Calculated properties

Task: estimate the a learned potential result for monoclinic V2AsO6 (Pc, no. 7).
Answer: energy of the lowest competing structure found in a search relative to this crystal (both relaxed with a machine-learning potential, not DFT) -14 meV/atom

Task: estimate the a learned potential result for orthorhombic MgSc2O4 (Cmc21, no. 36).
Answer: energy of the lowest competing structure found in a search relative to this crystal (both relaxed with a machine-learning potential, not DFT) -39 meV/atom

Q: What does a learned potential give for tetragonal Zn3Be3Se4S2 (I-42d, no. 122)?
A: The energy of the lowest competing structure found in a search relative to this crystal (both relaxed with a machine-learning potential, not DFT) is -4 meV/atom.